First-principles data

PET-MAD-S 1.6 (machine-learned potential) run on Cd3Hg2Se2S3 in Imm2, #44 finished: atomic volume = 27 Å³/atom
r2SCAN+SOC run on TiNb2Si2 in P4/mbm, (101) surface, 9.2 Å film finished: E_vac − EF = 3.8 eV
r²SCAN run on Au2GeBi2 in P-1, (110) surface, 7.7 Å film finished: E_vac − EF = 4.0 eV
PBEsol run on MgZn3S2TeSe in Pm finished: longitudinal wave speed cL in a polycrystal = 4.515 km/s, shear sound speed (polycrystalline) = 2.288 km/s, Debye temperature (elastic) = 269.1 K
HISS run on AgCu3Au4Sn4 in C2/m, (010) surface, 13.1 Å film (remark: doubtful: it includes the strain energy of another functional's geometry) finished: surface energy σ = 0.8 J m-2
GW (G0W0 from HSE06) run on Rb2SrZn2Se2S2 in Cm finished: theoretical bandgap energy = 3.6 eV
PBEsol run on In6Ga2P2As5Te in Cm, #8, small pair separation (remark: doubtful) finished: pairwise interaction energy ΔE_int (positive = repulsive) = 0.307 eV
r2SCAN+rVV10+SOC run on Hf6MnSn2 intermetallic in P-62m, #189, neutral vacant tin site, 27-atom supercell, elemental reference states (remark: doubtful: it includes the strain energy of another functional's geometry) finished: formation energy = 3.9 eV